Computed values

Task: estimate the r2SCAN + T-matrix result for an arsenic dopant on an oxygen site in rutile tin dioxide (P42/mnm) (relaxed off-site As, interstitial–vacancy-like configuration, defect charge +5) (remark: not checked against measurements; the defect's scattering is probably a little low; a charged defect's resonance can depend on the cell's size; its structure depends on the supercell's size).
Answer: ν_res, lowest resonant scattering frequency of phonons, sharp or broad, from phase shifts 2.1 THz

Q: What does r²SCAN give for an O atom (bonded to 3 Ga; 3.62 Å from the defect) at an O vacancy (charge +2; the missing O was bonded to 3 Ga; nearest metals Ga at 1.8 Å, Ga at 1.8 Å, Ga at 2.3 Å, Zn at 3.3 Å and Zn at 3.4 Å) in non-crystalline Ga-Zn oxide of metal composition Ga:Zn = 1:1 (remark: not checked against measurements; a learned potential made the glass; includes a lasting rearrangement of the glass; without the cell's charged background, about 0.2 eV higher per unit of positive charge; with the core hole its sign may differ)?
A: The initial-state chemical shift of the O 1s binding energy from its mean in the defect-free film is 0.43 eV and the initial-state ΔBE(O 1s) vs. the same atom without the defect is 0.07 eV.

Task: estimate the DD-r2SCAN result for P on Se's site in 2H-WSe2 (P63/mmc) (net spin 1 μB at charge 0 and 0 μB at charge -1) (remark: depends on the cell's size; such barriers missed their lab check, and real ones can be far lower).
Answer: Marcus hole-capture barrier, q = -1 0.27 eV

Task: estimate the r2SCAN+rVV10 result for Sn-doped monoclinic ZrO2 (P21/c) with 6.25% of cation sites substituted (in-plane cell vectors of the polar phase's (111) plane scaled by +2% biaxial strain, own orientation of lowest energy, one special quasi-random Zr30Sn2O64 cell) (remark: not checked against measurements).
Answer: energy relative to the polar o-phase (Pca2_1) film -5.7 meV per formula unit

Q: What does LAK on r2SCAN geometries give for an O atom (bonded to 3 Ga at 1.80 to 1.90 Å) in non-crystalline Ga2O3 (quenched structure 5, no defects) (remark: such values missed their lab check; a learned potential made the glass)?
A: The NQCC C_Q for ¹⁷O is 3.78 MHz.

Task: estimate the r²SCAN result for a pair made of a vacancy on the arsenic sublattice and a tin dopant on a gallium site in zincblende gallium arsenide (N↑ − N↓ equivalent to 0 μB at q = 0 and 1 μB at q = -1) (remark: the same atoms are lower as another defect; such energies were too low in their lab check).
Answer: vertical excitation energy from the defect level to the CBM, initial charge state -1 0.40 eV and vertical optical emission energy, defect to valence band, charge -1 before capture 0.56 eV

Task: estimate the GGA-PBEsol result for the band of the antisymmetric Ru-C stretch of CH bonded to two C and Ru (mixed with the skeletal bend at CH bonded to two C and Ru; one mode per cell) at the reacting site before the step O-Ru(C5H5)* + H2O + H2O → O-Ru(OH)* + CpH + H2O (earlier: RuCp2 binds at O-H and loses Cp as CpH) on α-cristobalite SiO2(101) with 4.9 single silanols per nm² (1.6 nm² cell).
Answer: mean bond distance of the stretching bonds 2.079 Å

Task: estimate the r2SCAN-D4/SMD//B3LYP-D4 result for the reaction of H3PO4 with the tin silicate model compound SnF3-OSi(OH)3 to break the Sn–O bond under aqueous conditions (explicit solvation by 3 further H2O, 1 mol dm⁻³ etchant, mechanism in which the metal first coordinates the new ligand) (remark: this method missed its lab check; the metal has fewer neighbors than in many solids, so may react far more easily than its film; the metal may hold too few waters; ωB97M-V's barriers on metals are below measured ones; forms with a further bridge, which can be much lower, were left out).
Answer: Gibbs free energy barrier at 25 °C (largest rise from the reactants or any preceding minimum) 58.4 kJ mol⁻¹ and log₁₀(k_TST/s⁻¹) per bond (25 °C, [etchant] = 1 M) 2.6

Task: estimate the HSE06 ΔSCF on r2SCAN+rVV10 geometries result for a C atom (bonded to 2 C and F; one of 2 alike) of intact adsorbed hexafluorobutadiene on bare Ge(100), with buckled dimers (p(2×2)) (coverage 0.78 per nm²) (remark: its lab check passed, but had no case like this; less sure, as electrons probably drifted into a level that the hole pulls down).
Answer: C 1s binding energy (referenced to the vacuum level of the adsorbate-free surface, calibrated to one measured line) 291.70 eV

Q: What does ωB97M-V//ωB97X-D3(BJ) give for the homogeneous gas reaction in which Ga(CH3)3 and GeH4 swap ligands to yield GaH(CH3)2 and GeH3CH3 (remark: not checked against measurements)?
A: The H(products) − H(reactants) at 298 K is 4.7 kJ mol⁻¹, the free enthalpy of reaction Δ_rG at 100 °C and 1 bar is -0.4 kJ mol⁻¹, the free enthalpy of reaction Δ_rG at 200 °C and 1 bar is -2.2 kJ mol⁻¹, the free enthalpy of reaction Δ_rG at 300 °C and 1 bar is -4.1 kJ mol⁻¹ and the free enthalpy of reaction Δ_rG at 400 °C and 1 bar is -6.1 kJ mol⁻¹.

Q: What does DD-r2SCAN give for a pair made of a vacancy on the oxygen sublattice and a gallium dopant on a zinc site in wurtzite zinc oxide (P63mc) (N↑ − N↓ equivalent to 1 μB at q = +2 and 0 μB at q = +1) (remark: one charge is never the lowest (negative U); the pair isn't bound at some charges; such values missed their lab check)?
A: The emission FWHM at 0 K for electron capture in charge state +2 is 0.36 eV.

Task: estimate the r2SCAN+rVV10 result for wurtzite MgO with 4 Zn on Mg sites in a 16-formula-unit supercell (space group P1, single quasi-random configuration, relaxed stress-free cell) (remark: not checked against measurements; the wurtzite cell's phonons weren't tested).
Answer: average bond length at the Mg sites 2.030 Å, effective coordination number of Mg 4.9, average bond length at the Zn sites 2.052 Å and effective coordination number of Zn 4.8

Q: What does ωB97M-V/SMD//B3LYP-D4 give for the aqueous cleavage of the Si-O bond of Si(OH)2-O in the ring Si(OH)2O(SiH2O)2 (a cluster model of strained SiO2) by two HF (associative route in 1 M pre-associated etchant with 3 extra explicit solvent waters) (remark: this method missed its lab check)?
A: The Gibbs free energy barrier at 25 °C (largest rise from the reactants or any preceding minimum) is 53.4 kJ mol⁻¹ and the log10 k (Eyring, per bond, k in s⁻¹, 25 °C, 1 M preassociated etchant) is 3.4.

Q: What does RPBE on r2SCAN geometries give for vacancy-assisted potassium migration in cubic scandium trialuminide (Pm-3m) (on the Al sublattice, in a pair with one Al vacancy) (remark: the same calculation in r2SCAN missed its lab check)?
A: The activation energy for diffusion with a frozen-in vacancy concentration is 0.78 eV.

Task: estimate the HSE06 + transition-state theory with a kT/h prefactor result for a regular As-As bond near the interface of Al2O3 on As-terminated GaAs(001) (1.5 Å into the GaAs from interface 2, the lower As-terminated (001) face of GaAs against Al2O3, total charge 0, reaction: among the atoms of As-As + H2, a step that breaks As-As, As-H, As-H, O-Al and Al-H and forms As-H, As-H and As-H) (remark: one path at one site in one model; a more direct path may be much lower; an end point may not be fully relaxed; more than one step, with one saddle converged; r2SCAN's zero-point terms may not suit the hybrids; not checked against measurements).
Answer: decadic logarithm of the forward rate constant in 1/s, corrected for zero-point energy, at 125 °C 1.1, decadic logarithm of the forward rate constant in 1/s, corrected for zero-point energy, at 400 °C 6.1, log10(k_rev/s⁻¹) with zero-point energy correction at 125 °C -2.7 and log10(k_rev/s⁻¹) with zero-point energy correction at 400 °C 3.9

Task: estimate the r²SCAN result for B on Si's site at the C core of the 30° Shockley partial in SiC (F-43m) (Burgers vector 1/6⟨112⟩, line along ⟨110⟩, glide plane (111), core structure: glide set, with its core atoms paired along the line, one defect per 12.3 Å of line) (remark: this method missed its lab check in Si).
Answer: defect–dislocation binding energy for q = -1, positive for attraction 0.36 eV, defect–dislocation binding energy for q = +1, positive for attraction 1.08 eV and defect–dislocation binding energy for q = 0, positive for attraction 0.74 eV